DFT results

Task: estimate the HSEsol result for Cd₂HgSe₃ [Cc, No. 9] ((001) in-plane biaxial strain of +1.5%, no out-of-plane cell relaxation).
Answer: calculated minimum vertical band gap 0.768 eV, energy difference ΔE with respect to the unstrained lattice 4.980 meV atom⁻¹ and average of the two in-plane principal stresses (tension taken as positive) 1.826 GPa

Q: What does TASK give for Cs₃InO₆Tl₂ [C2/m, No. 12]?
A: The calculated minimum vertical band gap is 2.260 eV.

Task: estimate the HSEsol result for CsK₂O₈P₂Sc [P3̄m1, No. 164] (under uniaxial strain of -2.4% in the [112̄0] direction).
Answer: calculated minimum vertical band gap 6.530 eV, energy difference ΔE with respect to the unstrained lattice 3.559 meV atom⁻¹ and longitudinal stress in uniaxial tension (+) or compression (−) -3.244 GPa

Experimentally, unstrained CuAlTe2 (I-42d) has a band gap of 2.06 eV (approximate).
Task: estimate the M11 result for CuAlTe2 [I-42d] (-0.8% biaxial strain in the (001) plane).
Answer: calculated minimum vertical band gap 6.558 eV

Task: estimate the HSE06 result for CaMg₅Sb₄ [P3̄m1, No. 164].
Answer: calculated minimum vertical band gap 1.866 eV

Q: What does HSE06 give for Ba4SeTe3 [Pmmm]?
A: The calculated minimum vertical band gap is 2.371 eV.

Q: What does DSH+SOC give for La₃LuO₆ [P3m1, No. 156] (uniaxial [0001] strain of +3.6%, laterally clamped)?
A: The calculated minimum vertical band gap is 6.612 eV.

Q: What does CAM-B3LYP give for B₂LuO₆Sc [R3̄, No. 148] (under uniaxial strain of -0.5% in the [0001] direction)?
A: The calculated minimum vertical band gap is 9.968 eV, the energy difference ΔE with respect to the unstrained lattice is 0.122 meV atom⁻¹ and the longitudinal stress in uniaxial tension (+) or compression (−) is -0.733 GPa.